formula; space group; case; theory; remark; result
zinc-blende InP; F-43m; Cr on In's site, in its lowest form at each charge; r2SCAN meta-GGA; -; one third of the trace of the isotropic elastic dipole tensor, Tr(P)/3, in the +1 charge state with the Fermi energy at the valence-band edge (positive if the defect expands the lattice) -5.6 eV
zinc-blende ZnS; #216; Cl interstitial defect, at the global minimum of its migration energy profile; r2SCAN meta-GGA; not checked against measurements; one third of the trace of the isotropic elastic dipole tensor, Tr(P)/3, in the -1 charge state with the Fermi energy at the valence-band edge (positive if the defect expands the lattice) 13.4 eV
zinc-blende CdTe; F-43m; P on Te's site, in its lowest form at each charge; DD-r2SCAN; not checked against measurements; one third of the trace of the isotropic elastic dipole tensor, Tr(P)/3, in the -1 charge state with the Fermi energy at the valence-band edge (positive if the defect expands the lattice) -6.1 eV
c-boron arsenide; -; Ti replacing B, ground-state configuration in each charge state; r2SCAN meta-GGA; not checked against measurements; one third of the trace of the isotropic elastic dipole tensor, Tr(P)/3, in the -1 charge state with the Fermi energy at the valence-band edge (positive if the defect expands the lattice) 18.0 eV
rock-salt tantalum carbide; -; Li replacing Ta; r2SCAN meta-GGA; not checked against measurements; diagonal component of the isotropic elastic dipole tensor, P_11 = P_22 = P_33 (positive for lattice expansion) -3.7 eV
zinc-blende gallium phosphide; #216; Pd interstitial defect, at the global minimum of its migration energy profile; HSE06 hybrid DFT; not checked against measurements; principal value of the isotropic elastic dipole tensor, P, for q = 0 (positive = expansive) 5.3 eV
zinc-blende aluminum arsenide; #216; Ge interstitial defect, at the global minimum of its migration energy profile; DFT (PBEsol); not checked against measurements; one third of the trace of the isotropic elastic dipole tensor, Tr(P)/3, in the +2 charge state with the Fermi energy at the valence-band edge (positive if the defect expands the lattice) 6.9 eV
Cu₂O (cuprous oxide); #224; Zn replacing Cu next to a vacancy on the O sublattice, ground-state configuration in each charge state; HSE06 hybrid DFT; not checked against measurements; one third of the trace of the isotropic elastic dipole tensor, Tr(P)/3, in the +1 charge state with the Fermi energy at the valence-band edge (positive if the defect expands the lattice) -11.3 eV
MgO; Fm-3m; interstitial Mn, in the lowest form on its migration path; DFT (PBEsol); "a rival form or path lies close; the supercell may bias an open shell's anisotropy; not checked against measurements"; one third of the trace of the isotropic elastic dipole tensor, Tr(P)/3, in the +2 charge state with the Fermi energy at the valence-band edge (positive if the defect expands the lattice) 27.4 eV
zinc-blende GaAs; F-43m; Pt on Ga's site, in its lowest form at each charge; r2SCAN meta-GGA; the spin is unsure; principal value of the isotropic elastic dipole tensor, P, for q = 0 (positive = expansive) 0.1 eV